Task: estimate the HSE result for a S-on-F substitution in ThNF (space group R-3m).
Answer: (0/-) CTL above the VBM 0.04 eV and (0/-) CTL below the CBM 3.24 eV

Q: What does HSE give for a N-on-Te substitution in ZnIn2TeSe3 (space group P1) (remark: further charges may be stable)?
A: The (0/-) CTL above the VBM is 0.59 eV and the (0/-) CTL below the CBM is 1.07 eV.

Task: estimate the r2SCAN with HSE06 band edges result for an Al-site vacancy in AlGeP (space group P3m1) (site 1a: 0 0 0) (remark: further charges may be stable).
Answer: (+/0) CTL above the VBM 0.42 eV, (+/0) CTL below the CBM 0.87 eV, (0/-) CTL above the VBM 0.74 eV, (0/-) CTL below the CBM 0.55 eV, (-/3-) CTL above the VBM 1.11 eV and (-/3-) CTL below the CBM 0.18 eV

Task: estimate the HSE result for a Mn-on-Nb substitution in monoclinic SrNb2O6 (4e site (0.01, 0.53, 0.14)) (remark: further charges may be stable).
Answer: (2-/3-) CTL above the VBM 3.50 eV and (2-/3-) CTL below the CBM 1.04 eV

Q: What does HSE give for an O-site vacancy in Sr3SiO (space group Pnma) (remark: further charges may be stable)?
A: The (+/0) CTL above the VBM is 0.40 eV and the (+/0) CTL below the CBM is 0.30 eV.

Task: estimate the HSE result for an O-site vacancy in Mg2(BO3)F (space group Pnma) (on the 4c site with fractional coordinates (0.03, 0.25, 0.86)) (remark: further charges may be stable).
Answer: (2+/+) CTL above the VBM 2.87 eV, (2+/+) CTL below the CBM 3.67 eV, (+/0) CTL above the VBM 3.32 eV, (+/0) CTL below the CBM 3.22 eV, (0/2-) CTL above the VBM 6.23 eV and (0/2-) CTL below the CBM 0.31 eV

Q: What does DD-RSH-CAM give for an interstitial H atom in Bi3Al5O12 (space group Ia-3d)?
A: The (+/-) CTL above the VBM is 3.62 eV and the (+/-) CTL below the CBM is 1.57 eV.

Q: What does r2SCAN with HSE06 band edges give for an O-site vacancy in Ca4Nb2O9 (space group P21/c) (4e site (0.15, 0.67, 0.6)) (remark: further charges may be stable; By its imaginary polar vibration the perfect crystal would distort at 0 K, and these numbers are for the undistorted form)?
A: The (2+/+) CTL above the VBM is 3.79 eV and the (2+/+) CTL below the CBM is 0.81 eV.

Q: What does r2SCAN+rVV10 with HSE06 band edges give for a Br-on-Te substitution in ScSiTe3 (space group P-31m)?
A: The (+/-) CTL above the VBM is 1.02 eV and the (+/-) CTL below the CBM is 0.22 eV.

Task: estimate the HSE result for an O-site vacancy in Lu4Zr3O12 (space group P1) (site 1a: 0.57 0.12 0.46) (remark: further charges may be stable).
Answer: (-/2-) CTL above the VBM 5.32 eV and (-/2-) CTL below the CBM 0.63 eV

Task: estimate the HSE result for a N-on-S substitution in BiCu3S3 (space group P212121) (site 4a: 0.1 0.83 0.06).
Answer: (0/-) CTL above the VBM 0.56 eV and (0/-) CTL below the CBM 1.15 eV

Task: estimate the r2SCAN+rVV10 with HSE06 band edges result for a Sn self-interstitial in ZrSnF6 (space group P2/c) (remark: further charges may be stable).
Answer: (-/2-) CTL above the VBM 3.98 eV and (-/2-) CTL below the CBM 1.05 eV

Q: What does r2SCAN with HSE06 band edges give for a Si-on-Be antisite in BeZnSi2As4 (space group I-4) (remark: further charges may be stable)?
A: The (2+/+) CTL above the VBM is 1.12 eV, the (2+/+) CTL below the CBM is 0.64 eV, the (+/0) CTL above the VBM is 1.42 eV and the (+/0) CTL below the CBM is 0.34 eV.

Q: What does HSE give for a Sb-site vacancy in Ga2SbSe4 (space group P4/nnc)?
A: The (-/2-) CTL above the VBM is 1.51 eV, the (-/2-) CTL below the CBM is 0.97 eV, the (2-/3-) CTL above the VBM is 1.85 eV and the (2-/3-) CTL below the CBM is 0.63 eV.

Task: estimate the HSE result for a Sr-site vacancy in SrV2O6 (space group C2/m) (remark: The perfect crystal gains by a distortion that a defect or a carrier set off in another calculation, so it is probably unstable at 0 K, and these numbers are for the undistorted form).
Answer: (4+/3+) CTL above the VBM 0.43 eV, (4+/3+) CTL below the CBM 3.57 eV, (3+/2+) CTL above the VBM 1.46 eV, (3+/2+) CTL below the CBM 2.54 eV, (2+/2-) CTL above the VBM 1.61 eV and (2+/2-) CTL below the CBM 2.39 eV

Task: estimate the DD-RSH-CAM result for a Li-on-Zn substitution in MgZnS2 (space group P-4m2) (remark: further charges may be stable).
Answer: (+/-) CTL above the VBM 0.94 eV and (+/-) CTL below the CBM 3.78 eV

Task: estimate the DD-RSH-CAM result for an interstitial H atom in half-Heusler NbRuSb.
Answer: (+/0) CTL above the VBM 0.82 eV and (+/0) CTL below the CBM 0.00 eV

Task: estimate the r2SCAN with HSE06 band edges result for Pd vacancy in PdP2O6 (space group C2/c) (remark: The perfect crystal gains by a distortion that a defect or a carrier set off in another calculation, so it is probably unstable at 0 K, and these numbers are for the undistorted form).
Answer: (-/2-) CTL above the VBM 1.90 eV and (-/2-) CTL below the CBM 2.00 eV

Task: estimate the HSE result for a Li-on-Sr substitution in layered perovskite Sr2TiO4.
Answer: (+/-) CTL above the VBM 0.85 eV and (+/-) CTL below the CBM 2.67 eV

Q: What does r2SCAN with HSE06 band edges give for Sr on Ag's site in Na3AgO2 (space group Ibam)?
A: The (+/0) CTL above the VBM is 2.08 eV and the (+/0) CTL below the CBM is 0.20 eV.

Q: What does HSE give for a Zn-site vacancy next to a Si-on-Zn substitution in wurtzite ZnO (space group P63mc)?
A: The (2+/+) CTL above the VBM is 0.02 eV, the (2+/+) CTL below the CBM is 2.51 eV, the (+/0) CTL above the VBM is 0.52 eV and the (+/0) CTL below the CBM is 2.01 eV.

Task: estimate the DD-RSH-CAM result for a F self-interstitial in LiTiF5 (space group C2/c).
Answer: (+/0) CTL above the VBM 4.60 eV, (+/0) CTL below the CBM 6.21 eV, (0/-) CTL above the VBM 4.74 eV and (0/-) CTL below the CBM 6.06 eV

Task: estimate the HSE result for a C-on-As substitution in Zn2Sn2AsP3 (space group C2).
Answer: (0/-) CTL above the VBM 0.02 eV and (0/-) CTL below the CBM 1.37 eV

Task: estimate the DD-RSH-CAM result for a Ba-site vacancy in Ba2InGaO5 (space group Imma) (remark: further charges may be stable).
Answer: (2+/+) CTL above the VBM 0.64 eV, (2+/+) CTL below the CBM 3.49 eV, (+/-) CTL above the VBM 0.85 eV, (+/-) CTL below the CBM 3.28 eV, (-/2-) CTL above the VBM 1.25 eV and (-/2-) CTL below the CBM 2.88 eV